compound & case & functional & remark & quadrupole coupling C_Q of ⁶⁷Zn [MHz] \\
\hline
amorphous InGaZnO4 & Zn atom (bonded to 5 O; 3.95 Å from the defect) at an O vacancy holding one H (charge -1; as H on metal; the missing O was bonded to 1 In, 1 Ga and 2 Zn; nearest metals Ga at 1.7 Å, Zn at 2.0 Å, Zn at 2.4 Å, In at 3.1 Å and Ga at 3.2 Å) & LAK on r2SCAN geometries & such values missed their lab check; a learned potential made the glass; it may ionize in a larger cell; metals trap two of the electrons, and in HSE06 such forms are almost never as stable as charge +1 & 15.9 \\